We ran rev-vdW-DF2//r2SCAN+rVV10 on the reaction Bi(CH3)3(g) → Bi(CH3)2* + CH3* (dissociative adsorption; Bi(CH3)2 goes to the As atom and CH3 to the In atom) at two bonded surface atoms (bare In and bare As) on adsorbate-free InAs(110) (in-plane supercell area 1.57 nm²) (remark: not checked against measurements) and found that its ΔE_ads before reaction (negative if bound) is -0.68 eV and its energy of the product relative to the separated reactants is -1.02 eV.
When MoF5* on Si-terminated tetragonal MoSi2(112) with I* preadsorbed at 5.6 nm⁻² (slab cell with a surface area of 1.24 nm²) is calculated with r2SCAN+rVV10//rev-vdW-DF2 (remark: the same calculation in rev-vdW-DF2 missed its lab check on clean surfaces; the surface itself rearranges; the layer rearranges into a higher form than its reference, and a lower one may exist; the search may have missed a lower arrangement of the layer; it binds differently on the clean surface), the change in E_ads with respect to the pristine surface (positive = less strongly bound) is 2.00 eV.